Computed values

MACE-MPA-0 (machine-learned potential) gives RuPd5GeSi2 in Amm2 a B0 of 170 GPa.

DFT (PBEsol) predicts that Nb3Al5 in Fmm2 has a B0 of 129 GPa.